Simulation summary

$\mathrm{Si_{In}}$ (site 7 of 7) in In$_7$NP$_3$As$_3$ (space group Imm2, No. 44) (1 in 14) was studied in HSE06, where its theoretical E$_{LUMO}$ − E$_{HOMO}$ equals 0.000 eV.

Sr2ZnPBi (space group P21/m) was studied in HSE06, where its shortest interatomic distance equals 2.277 Å.

InAl2Ga3PAs5 (space group Cm) was studied in PET-OMat-S (machine-learned potential), where its Hill shear modulus equals 37.02 GPa, its E$_{VRH}$ equals 92.50 GPa, its largest normal-mode wavenumber at the simulation cell's Brillouin-zone center equals 397.0 cm-1, its formation energy referenced to the Cm phases of InAl$_5$PAs$_5$ and InGa$_5$PAs$_5$ equals -0.306 meV/atom, its Poisson's ratio (Hill) equals 0.249 and its estimated Vickers hardness (empirical correlation) equals 5.590 GPa.

The (100) surface of LaZn4 (space group Cmcm) (12.5 Å film) was studied in r2SCAN+SOC (remark: doubtful), where its D(E) averaged from about 0.2 eV below to about 0.2 eV above E$_F$ equals 0.594 states/eV per atom.

$\mathrm{Vac_{Ta}}^{0}$ (next to 14 Ta) in Ta$_7$Mo (space group R$\bar{3}$m, No. 166) (32-atom cell) was studied in PBEsol, where its D(E) averaged from about 0.4 eV below to about 0.4 eV above E$_F$ equals 1.124 states/eV per atom.

$\mathrm{Zr_{Ti}}$ in TiSi (titanium monosilicide) (space group Cmmm, No. 65) (1 in 16) was studied in r²SCAN, where its lattice constant a equals 3.655 Å, its b-axis length equals 4.221 Å, its lattice parameter c equals 3.805 Å, its ⟨d⟩ from the doped site to its 12 NNs equals 2.837 Å and its relative change in mean atomic volume equals 1.743 %.

Within MACE-MPA-0 (machine-learned potential), CaTa2NbO8 (space group Cm) is found to have a V/N of 15 Å3/atom.

YBiV$_2$O$_8$ (space group I$\bar{4}$m2, No. 119) was studied in r²SCAN, where its Hill shear modulus equals 44.86 GPa, its E$_{VRH}$ equals 120.9 GPa, its formation energy referenced to the I41/amd phases of BiVO$_4$ and YVO$_4$ equals 4.875 meV/atom, its Poisson's ratio (Hill) equals 0.348, its polycrystalline longitudinal sound velocity equals 6.041 km s⁻¹ and its shear sound speed (polycrystalline) equals 2.917 km s⁻¹.

A neutral Nb vacancy (next to 4 C and 2 N) in TiNb3C2N2 (space group I4/mmm) (32-atom cell, from the pure elements) was studied in rev-vdW-DF2 (remark: doubtful: it includes the strain energy of another functional's geometry), where its ΔE$_f$ equals 3.6 eV.

Cd$_2$MgHg$_3$Zn$_2$S$_8$ (space group C2, No. 5) was studied in PBEsol, where its effective mass of electrons equals 0.09 m0.

Within PBEsol, HfScNbB$_6$ (space group P$\bar{6}$m2, No. 187) is found to have a polycrystalline longitudinal sound velocity of 8.939 km s⁻¹, a shear sound speed (polycrystalline) of 5.815 km s⁻¹ and a Debye temperature (elastic) of 898.4 K.

Ir$_3$Rh(100) surface (space group I4/mmm, No. 139) (3.8 Å film) was studied in HISS (remark: doubtful: it includes the strain energy of another functional's geometry), where its γ$_{surf}$ equals 3.3 J m⁻².

Ca$_2$Ni(001) surface (space group Cmcm, No. 63) (9.9 Å film) was studied in PBEsol, where its theoretical energy band gap equals 0.0 eV.

Within PBEsol, Y$_2$PtIn (space group P4/mmm, No. 123) is found to have a single-crystal elastic constant C13 of 70.80 GPa, a single-crystal elastic constant C33 of 92.39 GPa, a single-crystal elastic constant C44 of 42.72 GPa, a Poisson's ratio (Hill) of 0.330, a polycrystalline longitudinal sound velocity of 3.767 km s⁻¹ and a shear sound speed (polycrystalline) of 1.896 km s⁻¹.

Within BLYP+U, B substituting for C in HgCoC4N4Se4 (space group I-4) (25% B) is found to have a net spin magnetisation per cell of 4 μB and a maximum atom-resolved spin moment of 2.795 μB.

$\mathrm{Cl_{Se}}$ (next to 3 W) in TaW$_3$S$_4$Se$_4$ (space group Pmm2, No. 25) (1 in 8) was studied in r2SCAN+D3(BJ), where its substitution energy E$_{sub}$ equals 0.5 eV.